{"formula": "CdIn4O8Zn", "sg": "F-43m", "xc": "BLYP", "remark": "doubtful: it includes the strain energy of another functional's geometry", "energy of mixing from CdIn2O4 and ZnIn2O4 in the Fd-3m structure [meV/atom]": 9.575}